{"formula": "zinc-blende SiGe", "sg": "F-43m", "case": "vacancy of Ge next to a vacancy of Ge, an ordered alloy, net spin 0 μB at charge 0 and 1 μB at charge -1", "xc": "DD-r²SCAN", "remark": "the same atoms are lower as another defect; the spin is unsure; may be a broken-symmetry spin state", "mass-weighted displacement ΔQ between the charge states (0/-1) [amu^½ Å]": 2.39, "largest displacement of an atom between the charge states (0/-1) [Å]": 0.30}
{"formula": "zinc-blende GaAs", "case": "N_i, spin state with total moment 0 μB for defect charge +1 and 1 μB for defect charge 0, metastable form of the defect at charge +1", "xc": "r²SCAN", "remark": "one charge would lose its carrier to a band", "mass-weighted displacement ΔQ between the charge states (+1/0) [amu^½ Å]": 1.01, "largest displacement of an atom between the charge states (+1/0) [Å]": 0.03}
{"formula": "anatase TiO2", "sg": "I4_1/amd", "case": "N_O, spin state with total moment 1 μB for defect charge +2 and 0 μB for defect charge +1, metastable form of the defect at charge +1", "xc": "HSE06", "remark": "one charge is never the lowest (negative U); it has rearranged away from the named sites", "mass-weighted displacement ΔQ between the charge states (+2/+1) [amu^½ Å]": 4.22, "largest displacement of an atom between the charge states (+2/+1) [Å]": 0.63}
{"formula": "diamond cubic Si", "sg": "Fd-3m", "case": "Se on Si's site next to Sn on Si's site, net spin 1 μB at charge +1 and 0 μB at charge 0", "xc": "HISS", "mass-weighted displacement ΔQ between the charge states (+1/0) [amu^½ Å]": 0.35, "largest displacement of an atom between the charge states (+1/0) [Å]": 0.02}
{"formula": "zircon-type ZrSiO4", "case": "Vac_O, overall spin moment 0 μB when the defect charge is +2, 1 μB when it is +1", "xc": "HISS", "remark": "one charge is never the lowest (negative U)", "mass-weighted displacement ΔQ between the charge states (+2/+1) [amu^½ Å]": 6.52, "largest displacement of an atom between the charge states (+2/+1) [Å]": 0.84}
{"formula": "ordered Hf0.5Zr0.5O2", "sg": "Pc", "case": "Sc_Hf, overall spin moment 1 μB when the defect charge is 0, 0 μB when it is -1", "xc": "HSE06", "remark": "the same atoms are lower as another defect", "mass-weighted displacement ΔQ between the charge states (0/-1) [amu^½ Å]": 2.73, "largest displacement of an atom between the charge states (0/-1) [Å]": 0.16}
{"formula": "baddeleyite (ZrO2)", "case": "C_O, O site in a shell of 4 Zr, mean radius 2.21 Å, charge states 0 and -1 with net moments of 0 μB and 1 μB respectively, the 0 state being metastable", "xc": "DD-r²SCAN", "remark": "one charge is never the lowest (negative U)", "mass-weighted displacement ΔQ between the charge states (0/-1) [amu^½ Å]": 5.91, "largest displacement of an atom between the charge states (0/-1) [Å]": 0.93}
{"formula": "interstitial H near the interface of Al2O3 on Al0.25Ga0.75N(0001)", "case": "4.6 Å into the amorphous Al2O3 from interface 2, the N face, (000-1), of Al0.25Ga0.75N against Al2O3, bonded to 1 O at charge +1, bonded to 2 Al at charge -1", "xc": "HSE06", "remark": "one site in one model; its depth differs with its charge; this method missed its lab check; includes rebonding", "mass-weighted displacement ΔQ between the charge states (+1/-1) [amu^½ Å]": 5.3}
{"formula": "BN", "sg": "F-43m", "case": "B_N, overall spin moment 1 μB when the defect charge is +1, 2 μB when it is 0", "xc": "DD-r²SCAN", "remark": "the spin is unsure", "mass-weighted displacement ΔQ between the charge states (+1/0) [amu^½ Å]": 0.97, "largest displacement of an atom between the charge states (+1/0) [Å]": 0.21}
{"formula": "rutile SnO2", "sg": "P42/mnm", "case": "Ni on Sn's site, net spin 3 μB at charge -1 and 2 μB at charge -2", "xc": "HISS", "remark": "the spin is unsure", "mass-weighted displacement ΔQ between the charge states (-1/-2) [amu^½ Å]": 1.11, "largest displacement of an atom between the charge states (-1/-2) [Å]": 0.09}
{"formula": "wurtzite AlN", "case": "Ga_Al–Vac_N center, spin state with total moment 1 μB for defect charge 0 and 0 μB for defect charge -1, metastable form of the defect at charge 0", "xc": "DD-r²SCAN", "mass-weighted displacement ΔQ between the charge states (0/-1) [amu^½ Å]": 1.56, "largest displacement of an atom between the charge states (0/-1) [Å]": 0.12}
{"formula": "rhombohedral LaAlO3", "case": "N_O, overall spin moment 1 μB when the defect charge is +4, 0 μB when it is +3", "xc": "HISS", "remark": "it has rearranged away from the named sites", "mass-weighted displacement ΔQ between the charge states (+4/+3) [amu^½ Å]": 2.95, "largest displacement of an atom between the charge states (+4/+3) [Å]": 0.26}
{"formula": "alpha-quartz SiO2", "sg": "P3221", "case": "Ge on Si's site next to interstitial H, net spin 1 μB at charge 0 and 0 μB at charge -1", "xc": "HISS", "remark": "it has rearranged away from the named sites; one charge is never the lowest (negative U)", "mass-weighted displacement ΔQ between the charge states (0/-1) [amu^½ Å]": 5.40, "largest displacement of an atom between the charge states (0/-1) [Å]": 0.46}
{"formula": "HfO2", "sg": "Pca21", "case": "In on Hf's site, net spin 2 μB at charge +1 and 1 μB at charge 0", "xc": "r²SCAN", "remark": "the same atoms are lower as another defect; one charge would lose its carrier to a band", "mass-weighted displacement ΔQ between the charge states (+1/0) [amu^½ Å]": 2.62, "largest displacement of an atom between the charge states (+1/0) [Å]": 0.13}
{"formula": "corundum (Al2O3)", "case": "C_Al–Vac_O center, spin state with total moment 0 μB for defect charge +1 and 1 μB for defect charge 0, metastable form of the defect at charge +1", "xc": "HSE06", "remark": "it has rearranged away from the named sites; one charge is never the lowest (negative U)", "mass-weighted displacement ΔQ between the charge states (+1/0) [amu^½ Å]": 1.61, "largest displacement of an atom between the charge states (+1/0) [Å]": 0.17}
{"formula": "near-interface O dangling bond bonded to two Al for a-Al2O3 on 1L-MoS2", "case": "in the amorphous Al2O3, 1.2 Å away from interface 1", "xc": "HSE06+D3(BJ)", "remark": "one site in one model; a metastable level; includes a wider rearrangement of the stack; this method missed its lab check; includes rebonding", "mass-weighted displacement ΔQ between the charge states (0/-1) [amu^½ Å]": 4.9}
{"formula": "4H-SiC", "sg": "P6_3mc", "case": "N_C–Vac_C center, hexagonal and quasi-cubic C sites, net spin 0 μB at charge +3 and 1 μB at charge +2, metastable configuration at charge +2", "xc": "DD-r²SCAN", "remark": "the pair isn't bound at some charges", "mass-weighted displacement ΔQ between the charge states (+3/+2) [amu^½ Å]": 1.67, "largest displacement of an atom between the charge states (+3/+2) [Å]": 0.20}
{"formula": "rutile GeO2", "sg": "P42/mnm", "case": "Tc on Ge's site, net spin 1 μB at charge +2 and 2 μB at charge +1", "xc": "r²SCAN", "mass-weighted displacement ΔQ between the charge states (+2/+1) [amu^½ Å]": 0.80, "largest displacement of an atom between the charge states (+2/+1) [Å]": 0.04}
{"formula": "Si2N2O", "sg": "Cmc21", "case": "P on Si's site, net spin 1 μB at charge -2 and 0 μB at charge -3, in a metastable form at charge -2", "xc": "r²SCAN", "remark": "it has rearranged away from the named sites; one charge is never the lowest (negative U)", "mass-weighted displacement ΔQ between the charge states (-2/-3) [amu^½ Å]": 2.57, "largest displacement of an atom between the charge states (-2/-3) [Å]": 0.32}
{"formula": "wurtzite GaN", "sg": "P6_3mc", "case": "Vac_Ga–F_i center, overall spin moment 2 μB when the defect charge is 0, 1 μB when it is -1", "xc": "HISS", "remark": "the same atoms are lower as another defect; the spin is unsure", "mass-weighted displacement ΔQ between the charge states (0/-1) [amu^½ Å]": 1.96, "largest displacement of an atom between the charge states (0/-1) [Å]": 0.20}
{"formula": "β-Ga2O3", "sg": "C2/m", "case": "Hf on Ga's site next to a vacancy of O, on the Ga site with 6 O neighbours at a mean 2.00 Å and the O site with 3 Ga neighbours at a mean 1.87 Å, net spin 1 μB at charge +2 and 0 μB at charge +1, in a metastable form at charge +2", "xc": "DD-r²SCAN", "remark": "one charge is never the lowest (negative U); the pair isn't bound at some charges", "mass-weighted displacement ΔQ between the charge states (+2/+1) [amu^½ Å]": 3.96, "largest displacement of an atom between the charge states (+2/+1) [Å]": 0.29}
{"formula": "zinc telluride (ZnTe)", "sg": "F-43m", "case": "Cl_Te, overall spin moment 1 μB when the defect charge is 0, 0 μB when it is -1", "xc": "DD-r²SCAN", "remark": "one charge is never the lowest (negative U)", "mass-weighted displacement ΔQ between the charge states (0/-1) [amu^½ Å]": 16.75, "largest displacement of an atom between the charge states (0/-1) [Å]": 1.38}
{"formula": "near-interfacial V_O center in the SiO2 (amorphous)/β-Ga2O3(010) stack", "case": "d = 1.5 Å from interface 1 into a-SiO2, local coordination 2 × Si", "xc": "HSE06", "remark": "one site in one model; includes a wider rearrangement of the stack; this method missed its lab check; includes rebonding", "mass-weighted displacement ΔQ between the charge states (+2/0) [amu^½ Å]": 20.7}
{"formula": "beta-Si3N4", "case": "C_Si–Vac_N center, N site in a shell of 3 Si, mean radius 1.74 Å, charge states -1 and -2 with net moments of 0 μB and 1 μB respectively, the -2 state being metastable", "xc": "HSE06", "mass-weighted displacement ΔQ between the charge states (-1/-2) [amu^½ Å]": 1.86, "largest displacement of an atom between the charge states (-1/-2) [Å]": 0.24}
{"formula": "diamond-cubic Ge", "sg": "Fd-3m", "case": "Si_Ge–Vac_Ge center, spin state with total moment 0 μB for defect charge 0 and 1 μB for defect charge -1, metastable form of the defect at charge -1", "xc": "HSE06", "remark": "the spin is unsure; the pair isn't bound at some charges; depends on the cell's size", "mass-weighted displacement ΔQ between the charge states (0/-1) [amu^½ Å]": 2.93, "largest displacement of an atom between the charge states (0/-1) [Å]": 0.16}
{"formula": "wurtzite ZnO", "case": "N_O–H_i center, spin state with total moment 1 μB for defect charge +1 and 0 μB for defect charge 0, metastable form of the defect at charge +1", "xc": "HSE06", "mass-weighted displacement ΔQ between the charge states (+1/0) [amu^½ Å]": 3.57, "largest displacement of an atom between the charge states (+1/0) [Å]": 0.36}
{"formula": "zinc-blende CdTe", "case": "Re_Cd, spin state with total moment 0 μB for defect charge +1 and 1 μB for defect charge 0, metastable form of the defect at charge 0", "xc": "HISS", "remark": "a lower electronic state was found", "mass-weighted displacement ΔQ between the charge states (+1/0) [amu^½ Å]": 4.48, "largest displacement of an atom between the charge states (+1/0) [Å]": 0.20}
{"formula": "Al vacancy near the heterointerface of Al0.5Ga0.5N grown pseudomorphically on GaN(0001)", "case": "6.0 Å deep in Al0.5Ga0.5N, from interface 2 (N-polar (000-1) GaN against Al0.5Ga0.5N), 4-fold N coordinated", "xc": "HSE06", "remark": "one site in one model; the defect moves or rebonds away from this site; not converged with the cell's size; this method missed its lab check; includes rebonding", "mass-weighted displacement ΔQ between the charge states (+3/0) [amu^½ Å]": 11.5}
{"formula": "O vacancy near the SiO2/Al0.25Ga0.75N interface, polar faces of Al0.25Ga0.75N", "case": "1.8 Å into amorphous SiO2 from interface 2 (N face, (000-1), of Al0.25Ga0.75N against SiO2), site bonded to 1 Ga + 1 Si", "xc": "HSE06", "remark": "one site in one model; the defect moves or rebonds away from this site; not converged with the cell's size; this method missed its lab check; includes rebonding", "mass-weighted displacement ΔQ between the charge states (+2/0) [amu^½ Å]": 18.0}
{"formula": "interstitial H defect in the near-interface region of a HfO2/SiO2/Si0.75Ge0.25(001) stack with the Si0.75Ge0.25 strained to match Si", "case": "1.4 Å from the upper (001) face of Si0.75Ge0.25, interface 1, into amorphous SiO2, bonded to 2 Si (charge +1) or 1 Si (charge -1)", "xc": "HSE06", "remark": "one site in one model; its rebonding leaves an atom further out short of a bond; its depth differs with its charge; this method missed its lab check; includes rebonding", "mass-weighted displacement ΔQ between the charge states (+1/0) [amu^½ Å]": 9.3}
{"formula": "V_P near the interface of HfO2 with the In-terminated (001) face of InP", "case": "4.9 Å into the InP from interface 2, the lower cation-terminated (001) face of InP against HfO2, at a site bonded to 4 In", "xc": "HSE06", "remark": "one site in one model; this method missed its lab check; includes rebonding", "mass-weighted displacement ΔQ between the charge states (+1/-1) [amu^½ Å]": 15.1}
{"formula": "cubic Y2O3", "case": "Bi_Y, Y site, CN = 6 (O), d_avg = 2.28 Å, M = 1 μB (q = -3), 0 μB (q = -4)", "xc": "r²SCAN", "remark": "one charge is never the lowest (negative U); it has rearranged away from the named sites; the same atoms are lower as another defect", "mass-weighted displacement ΔQ between the charge states (-3/-4) [amu^½ Å]": 3.43, "largest displacement of an atom between the charge states (-3/-4) [Å]": 0.26}